Simulation summary

hexagonal TiCrC (titanium chromium carbide) (No. 189), (101̄0)-oriented surface, Ti termination above C | DFT-r2SCAN | average surface stress (fxx + fyy)/2 (positive in tension) 1.7 N/m
Heusler Rh₂CuSn (1 1 0) (No. 225), Rh₂CuSn termination above Rh₂CuSn | DFT-r2SCAN | average surface stress (fxx + fyy)/2 (positive in tension) 3.0 N/m